First-principles data

Ag_3 cluster on the hydroxylated (-111) surface of monoclinic HfO2 with 2.3 nm⁻² terminal OH and 2.3 nm⁻² bridging OH (lowest flat-lying form) was studied in r2SCAN+rVV10, where its shortest Ag-Ag distance in the cluster equals 2.58 Å, its shortest distance to a surface O atom equals 2.23 Å, its qB(cluster) equals 0.13 e, its net spin magnetization of the cluster by Hirshfeld partitioning equals 0.6 μB and its cluster/support interaction energy with the isolated cluster kept at its adsorbed geometry (positive for attraction) equals 2.39 eV.
Within DFT (PBEsol), Ag_3/RuO2(110) (clean surface) (lowest flat-lying form) (remark: the slab's magnetism may be an artefact) is found to have a shortest Ag-Ag distance in the cluster of 2.63 Å, a shortest distance to a surface O atom of 2.19 Å, a qB(cluster) of 0.84 e, a net spin magnetization of the cluster by Hirshfeld partitioning of 0.0 μB and a cluster/support interaction energy with the isolated cluster kept at its adsorbed geometry (positive for attraction) of 3.83 eV.